First-principles data

At the DFT-r2SCAN level, tetragonal YGaSnSi [P4/mmm] shows a near-Fermi-level density of states (DOS, window half-width ≈ 0.2 eV) of 0.366 states/eV per atom.
According to DFT (LDA), monoclinic Te4As3PSe2 [Cm] has a cell volume per atom of 25.1 Å³/atom.